Simulation summary

- hydroxylated ($\bar{1}$11) surface of monoclinic HfO$_2$ with 2.3 terminal and 2.3 bridging OH groups per nm², N atom (in C6H6N; bonded to H and C, and to Hf of the surface; accepting an H bond from O) of the adsorbed product of the step OH* + aniline → NHPh* + H2O, surface coverage 0.76 nm⁻²: PBEsol ΔSCF on r2SCAN+rVV10 geometries (remark: its lab check passed, but had no case like this; the product may have lower forms) N 1s binding energy (referenced to the vacuum level of the adsorbate-free surface, calibrated to one measured line) 402.60 eV
- β-Si3N4(0001) with 6.0 NH2 and 6.0 NH per nm², surface N atom (bonded to 2 H and Si, and to B of the adsorbate; donating 2 H bonds to N; 0.1 Å below the adsorbate-free surface's top heavy atom) beside intact adsorbed BCl3, coverage 0.67 per nm²: HSE06 ΔSCF on r2SCAN+rVV10 geometries (remark: its lab check passed, but had no case like this) N 1s binding energy (referenced to the vacuum level of the adsorbate-free surface, calibrated to one measured line) 403.56 eV, N 1s chemical shift referenced to the substrate's own N 1s line 3.12 eV
- adsorbate-free Mo (110) facet, N atom (bonded to 2 H and C, and to Mo of the surface) of intact adsorbed BuNH2, surface coverage 0.89 nm⁻²: PBEsol ΔSCF on r2SCAN+rVV10 geometries (remark: its lab check passed, but had no case like this) N 1s core-level binding energy relative to E$_F$ (calibrated against one experimental peak) 399.97 eV
- adsorbate-free W (110) facet, N atom (bonded to 4 W of the surface) of reacted NO (split into N (on W) and O (on W)), surface coverage 0.88 nm⁻²: PBEsol ΔSCF on r2SCAN+rVV10 geometries (remark: its lab check passed, but had no case like this; other products may be lower) N 1s core-level binding energy relative to E$_F$ (calibrated against one experimental peak) 396.95 eV
- OH-terminated α-cristobalite SiO$_2$(101) bearing 4.9 single Si–OH groups per square nanometer, N atom (bonded to 2 C and Al; accepting an H bond from O; one of 2 alike) of intact adsorbed Al(NMe2)3, surface coverage 0.61 nm⁻²: PBEsol ΔSCF on r2SCAN+rVV10 geometries (remark: its lab check passed, but had no case like this; at best metastable, as a reacted form is lower) N 1s binding energy (referenced to the vacuum level of the adsorbate-free surface, calibrated to one measured line) 403.71 eV
- AlN(10-10), with one OH on each top Al and one H on each top N: r2SCAN ΔSCF on r2SCAN+rVV10 geometries (remark: its lab check passed, but had no case like this; the surface is metastable, as it has a lower form) vacuum-referenced N 1s XPS binding energy of the interior component at a depth of roughly 6 Å (calibrated to a single measured peak) 401.78 eV
- Ru(0001) with 1 ML of H in fcc sites, N atom (in C11H24HfN3, which has no bond to the surface; bonded to 2 C and Hf; one of 2 alike) of reacted HfCp(NMe2)3 (turned into C11H24HfN3 (with H from the slab, with no bond to the surface)), surface coverage 0.99 nm⁻²: PBEsol ΔSCF on r2SCAN+rVV10 geometries (remark: its lab check passed, but had no case like this; other products may be lower; the hole is probably overscreened in this small cell; a charge-transfer final state, so the main line may lie higher) N 1s core-level binding energy relative to E$_F$ (calibrated against one experimental peak) 399.28 eV
- Si(100)-(2×1):H with H–Si–Si–H dimers, N atom (in C3CoNO4; bonded to O and Co, and to Si of the surface) of reacted Co(CO)3(NO) (inserted into a surface Si-Si bond), surface coverage 0.85 nm⁻²: PBEsol ΔSCF on r2SCAN+rVV10 geometries (remark: its lab check passed, but had no case like this; other products may be lower; less sure, as electrons probably drifted into a level that the hole pulls down) N 1s binding energy (referenced to the vacuum level of the adsorbate-free surface, calibrated to one measured line) 403.51 eV